{"compound": "an O vacancy with 2 N in place of 2 O beside it near the interface of amorphous SiO2 on amorphous InGaZnO4", "system": "0.3 Å into the amorphous SiO2 from interface 1", "method": "TASK", "remark": "one site in one model; a metastable level in HSE06; involves a charge at which two N have bonded as N2 or its anion; includes a wider rearrangement of the stack; an unsure charge correction; the same calculation in HSE06 missed its lab check", "defect level (+6/+5) above EV of a-InGaZnO4 [eV]": 0.69}
{"compound": "O interstitial near the amorphous Al2O3/amorphous InGaZnO4 interface", "system": "on the amorphous InGaZnO4 side of interface 2 at 0.5 Å, 1 O + 1 Zn neighbours in the +2 state and 1 Al + 2 In + 1 Zn in the -2 state", "method": "HISS", "remark": "one site in one model; a metastable level in HSE06; the glass itself may hold the carrier; not converged with the cell's size; its depth differs with its charge; the same calculation in HSE06 missed its lab check", "defect level (0/-1) above EV of a-InGaZnO4 [eV]": 2.59}
{"compound": "C_O + H near the interface of amorphous HfO2 on amorphous InGaZnO4", "system": "in the amorphous InGaZnO4, 6.7 Å away from interface 1", "method": "HSE06 hybrid DFT", "remark": "one site in one model; a metastable level; the glass itself may hold the carrier; the passivant doesn't stay bonded at the defect; includes a wider rearrangement of the stack; this method missed its lab check", "defect level (+2/+1) above EV of a-InGaZnO4 [eV]": 2.52, "defect level (+1/0) above EV of a-InGaZnO4 [eV]": 2.42}